Computed values

compound  symmetry  functional  states at the Fermi level [per eV per atom]
MgNiCu2  P4/mmm  DFT (r2SCAN)  0.23
orthorhombic La$_{2}$Co$_{3}$Sn$_{5}$  Ibam, #72  DFT (r2SCAN)  0.54
orthorhombic YAg$_{3}$Al$_{2}$  Cmcm, #63  DFT (r2SCAN)  0.49
orthorhombic ZrTi$_{3}$  Cmcm, #63  DFT (r2SCAN)  0.87
cubic V$_{6}$NiGa  Pm$\bar{3}$, #200  DFT (r2SCAN)  1.05
Au2PdSn  F-43m  DFT (r2SCAN)  0.39
Ca2CuP  Amm2  DFT (r2SCAN)  0.33
orthorhombic Sr$_{3}$InGaSn$_{2}$  Imm2, #44  DFT (r2SCAN)  0.28
tetragonal Ba$_{2}$MgAu$_{3}$Sn$_{4}$  P$\bar{4}$m2, #115  DFT (r2SCAN)  0.35
cubic Zr$_{2}$MnRu  Fm$\bar{3}$m, #225  DFT (r2SCAN)  0.94
orthorhombic Mg$_{2}$HfIn$_{3}$  Cmmm, #65  DFT (r2SCAN)  0.31
orthorhombic V$_{2}$MoB$_{4}$  Immm, #71  DFT (r2SCAN)  0.37
orthorhombic LaMg$_{2}$Ru  Cmcm, #63  DFT (r2SCAN)  0.77
HTeSe2  C2/m  r²SCAN+rVV10  0.20
monoclinic MgAg$_{4}$In  C2/m, #12  DFT (r2SCAN)  0.25
rhombohedral CaLa$_{2}$NiPt$_{8}$  R$\bar{3}$m, #166  DFT (r2SCAN)  0.55